Relaxed structures from a DFT study of the aqueous equilibrium [Ga(H2O)6]³⁺ + C5H8NO2⁻ ⇌ [Ga(C5H8NO2)(H2O)4]²⁺ + 2 H2O; ligand, in any protonation state: L-prolinate

They can include metastable forms and fragments. Learned potentials proposed many of the starting structures.

A dissolved species (5 C, 1 Ga, 18 H, 1 N and 7 O atoms, charge +2, singlet), relaxed in B3LYP-D4 in a continuum of water:
32
pbc="F F F"
Ga -0.109 -0.26 2.267
O 2.142 1.063 0.166
C 1.292 0.292 -0.301
O 0.42 -0.366 0.372
C 1.233 0.099 -1.816
C 0.786 1.376 -2.552
C -0.742 1.262 -2.557
C -0.974 -0.214 -2.865
N 0.171 -0.919 -2.161
H 2.209 -0.27 -2.153
H 1.162 2.279 -2.053
H 1.18 1.356 -3.578
H -1.155 1.519 -1.568
H -1.218 1.907 -3.307
H -0.873 -0.427 -3.936
H -1.919 -0.625 -2.492
H 0.556 -1.674 -2.741
O -1.146 1.442 1.691
O 1.462 0.956 2.678
O -0.696 -0.21 4.02
O -1.653 -1.481 1.602
O 1.085 -1.93 2.535
H -1.813 -1.432 0.644
H 1.207 -2.497 1.754
H 2.112 0.569 3.288
H -1.4 -0.851 4.192
H -1.496 1.438 0.784
H 1.93 1.116 1.804
H -0.154 -1.346 -1.279
H -2.513 -1.326 2.03
H 0.805 -2.517 3.259
H -1.89 1.671 2.274

A dissolved species (5 C, 1 Ga, 16 H, 1 N and 6 O atoms, charge +2, singlet), relaxed in B3LYP-D4 in a continuum of water:
29
pbc="F F F"
Ga 0.043 0.778 0.944
O 0.358 1.843 -0.63
C 0.788 1.213 -1.681
O 1.015 1.771 -2.753
C 1.057 -0.293 -1.537
C 0.344 -1.153 -2.597
C -0.938 -1.6 -1.889
C -0.453 -1.888 -0.474
N 0.577 -0.817 -0.208
H 2.15 -0.402 -1.59
H 0.971 -2.024 -2.838
H 0.168 -0.591 -3.524
H -1.68 -0.786 -1.882
H -1.399 -2.484 -2.35
H -1.244 -1.855 0.285
H 0.05 -2.863 -0.42
H 1.369 -1.24 0.281
O -1.945 0.674 0.547
O -0.354 2.436 2.042
O -0.243 -0.382 2.578
O 1.985 0.981 1.565
H -1.257 2.529 2.392
H -0.572 0.074 3.374
H 2.421 1.816 1.322
H -2.297 1.388 -0.014
H -0.791 -1.181 2.473
H 2.171 0.832 2.508
H -2.551 0.583 1.303
H 0.255 2.64 2.774

A dissolved species (5 C, 1 Ga, 16 H, 1 N and 6 O atoms, charge +2, singlet), relaxed in B3LYP-D4 in a continuum of water:
29
pbc="F F F"
Ga -1.137 -0.989 -2.305
O -0.677 -0.808 -0.397
C 0.464 -0.638 0.159
O 1.567 -0.676 -0.417
C 0.391 -0.359 1.65
C -0.353 0.948 2.004
C 0.438 1.51 3.191
C 1.88 1.189 2.824
N 1.78 -0.191 2.218
H -0.069 -1.227 2.141
H -0.311 1.645 1.154
H -1.406 0.747 2.236
H 0.287 2.59 3.329
H 0.159 0.997 4.125
H 2.26 1.856 2.04
H 2.587 1.158 3.662
H 1.954 -0.91 2.932
O -1.57 0.941 -2.27
O 0.737 -1.277 -2.756
O -1.457 -0.907 -4.329
O -2.395 -2.292 -2.182
H 1.294 -1.027 -1.945
H 2.478 -0.336 1.471
H -1.772 1.327 -1.398
H -2.231 1.276 -2.903
H 1.1 -0.844 -3.549
H -2.388 -0.982 -4.601
H -1.086 -0.153 -4.82
H -2.525 -2.57 -1.263

A dissolved species (5 C, 1 Ga, 18 H, 1 N and 7 O atoms, charge +2, singlet), relaxed in B3LYP-D4 in a continuum of water:
32
pbc="F F F"
Ga 0.32 -0.987 2.043
O 2.366 0.244 -0.311
C 1.2 -0.021 -0.635
O 0.319 -0.58 0.112
C 0.729 0.355 -2.039
C 0.649 1.881 -2.241
C -0.77 2.224 -1.779
C -1.602 1.084 -2.355
N -0.689 -0.123 -2.248
H 1.386 -0.14 -2.764
H 1.437 2.401 -1.682
H 0.775 2.107 -3.31
H -0.831 2.229 -0.678
H -1.117 3.2 -2.147
H -1.815 1.233 -3.421
H -2.533 0.867 -1.818
H -0.759 -0.719 -3.081
O -0.024 1.044 2.282
O 2.302 -0.566 2.163
O 0.218 -1.378 3.847
O -1.696 -1.331 1.677
O 0.743 -2.931 1.47
H -2.039 -0.896 0.877
H 0.451 -3.182 0.576
H 2.857 -1.334 2.378
H -0.621 -1.796 4.086
H -0.448 1.282 3.125
H 2.576 -0.245 1.252
H -0.948 -0.703 -1.434
H -2.292 -1.076 2.403
H 0.4 -3.614 2.072
H -0.545 1.472 1.58

A dissolved species with 12 outer waters (5 C, 1 Ga, 42 H, 1 N and 19 O atoms, charge +2, singlet), relaxed in B3LYP-D4 in a continuum of water:
68
pbc="F F F"
Ga 0.369 0.667 0.838
O 2.542 2.075 -1.297
C 1.698 1.288 -1.762
O 0.897 0.559 -1.082
C 1.596 1.146 -3.274
C 1.616 2.469 -4.078
C 0.526 2.301 -5.167
C 0.145 0.821 -5.125
N 0.333 0.464 -3.688
H 2.424 0.494 -3.59
H 1.396 3.323 -3.425
H 2.613 2.624 -4.51
H -0.352 2.918 -4.925
H 0.877 2.592 -6.166
H 0.834 0.197 -5.711
H -0.888 0.6 -5.421
H 0.383 -0.57 -3.541
O -0.892 2.109 0.167
O 1.731 2.105 1.203
O -0.29 0.776 2.621
O -0.871 -0.908 0.366
O 1.801 -0.763 1.211
H -1.658 -0.806 -0.241
H 1.774 -1.463 0.519
H 2.402 1.9 1.922
H -0.805 -0.022 2.834
H -1.325 1.96 -0.719
H 2.231 2.223 0.348
H -0.47 0.832 -3.133
H -1.161 -1.391 1.196
H 1.676 -1.247 2.075
H -1.575 2.371 0.835
O -2.259 -2.545 -3.33
H -2.518 -3.463 -3.158
H -1.272 -2.555 -3.371
O 1.455 0.457 4.605
H 1.105 0.778 5.468
H 0.769 0.675 3.91
O -2.237 2.62 2.444
H -1.555 1.932 2.679
H -3.093 2.189 2.585
O 1.026 -2.629 -0.699
H 0.203 -2.185 -0.389
H 0.971 -3.539 -0.368
O -1.306 -1.978 2.725
H -1.92 -2.716 2.948
H -0.422 -2.208 3.083
O 0.47 -2.32 -3.339
H 0.772 -2.514 -2.415
H 1.043 -2.832 -3.929
O -1.894 1.546 -2.235
H -2.508 2.146 -2.683
H -2.409 0.731 -2.004
O 1.355 -2.01 3.547
H 1.454 -1.217 4.136
H 1.982 -2.675 3.868
O -2.872 -0.798 -1.39
H -2.703 -1.491 -2.089
H -3.781 -0.93 -1.082
O 0.536 1.339 7.072
H 0.151 2.229 7.035
H -0.179 0.783 7.42
O 3.419 1.634 3.192
H 2.792 1.189 3.821
H 4.084 0.963 2.975
O -3.039 -4.025 3.35
H -3.343 -4.518 2.571
H -3.854 -3.706 3.769

A dissolved species with 12 outer waters (5 C, 1 Ga, 40 H, 1 N and 18 O atoms, charge +2, singlet), relaxed in B3LYP-D4 in a continuum of water:
65
pbc="F F F"
Ga -0.176 0.034 -0.417
O 0.103 1.177 -1.996
C 0.301 0.596 -3.129
O 0.355 1.213 -4.2
C 0.515 -0.922 -3.104
C -0.318 -1.682 -4.148
C -1.583 -2.057 -3.372
C -1.035 -2.442 -2.002
N 0.117 -1.496 -1.775
H 1.595 -1.065 -3.252
H 0.225 -2.588 -4.455
H -0.506 -1.074 -5.042
H -2.253 -1.186 -3.285
H -2.147 -2.88 -3.833
H -1.764 -2.353 -1.189
H -0.64 -3.468 -2.011
H 0.904 -2.03 -1.402
O -2.138 0.208 -0.747
O -0.227 1.657 0.77
O -0.569 -1.237 1.042
O 1.845 -0.02 -0.024
H -1.1 1.861 1.221
H -0.966 -0.847 1.88
H 2.397 0.555 -0.647
H -2.411 1.102 -1.119
H 0.146 -1.868 1.349
H 2.029 0.326 0.891
H -2.741 0.005 0.013
H 0.461 1.618 1.48
O -1.458 -0.338 3.354
H -0.579 -0.469 3.785
H -1.594 0.624 3.304
O 1.123 -0.917 4.036
H 1.271 -1.694 3.452
H 1.538 -1.123 4.907
O 1.284 -2.85 2.037
H 2.029 -2.858 1.38
H 1.012 -3.774 2.154
O -2.877 2.543 -1.711
H -2.324 2.846 -2.477
H -2.753 3.218 -1.026
O -1.403 3.354 -3.885
H -0.707 2.671 -4.033
H -0.913 4.162 -3.668
O 3.084 -2.526 0.063
H 4.025 -2.446 0.28
H 2.762 -1.603 -0.046
O 1.47 3.551 -1.721
H 1.287 3.941 -0.852
H 0.818 2.82 -1.811
O 3.289 1.497 -1.603
H 2.773 2.34 -1.633
H 4.144 1.726 -1.21
O 2.293 -1.458 6.469
H 2.4 -0.661 7.013
H 1.757 -2.054 7.016
O 1.848 1.084 2.408
H 2.546 1.658 2.756
H 1.654 0.398 3.103
O -3.736 -0.196 1.389
H -4.657 -0.49 1.3
H -3.343 -0.745 2.089
O -2.463 2.148 2.083
H -2.892 3.01 1.979
H -3.126 1.473 1.819
